Computed values

crystal & symmetry & method & result \\
\hline
Tl3VS4 (thallium vanadium sulfide) & I-43m & r2SCAN+rVV10 & splitting of the top two valence bands 0.04 eV \\
La4N2Se3 & C2/c & r2SCAN+rVV10 shifted to the HSE06 gap & principal index of refraction at λ = 589 nm with vibration direction 44° from c 2.72; real part of the refractive index for E ∥ b at 589 nm 2.79; refractive index at 589 nm in a direction 44° from the a axis 2.81 \\